Compound	Symmetry	System	Functional	Remark	Gallium-69 hyperfine parameter along the principal axis of weakest coupling [MHz]	Intermediate-magnitude principal value of the ⁶⁹Ga hyperfine tensor [MHz]	⁶⁹Ga principal hyperfine coupling constant (largest in magnitude) [MHz]
wurtzite GaN	P63mc	Au on Ga's site, charge +1, spin 3/2, about C3v symmetry, nucleus: Ga with 4 N at 1.94 to 1.96 Å, 3.23 Å from the atom with the most spin, mean of 3 alike	hybrid DFT (HSE06)	the isotropic part lacks core polarization	-15.3	-17.3	-18.3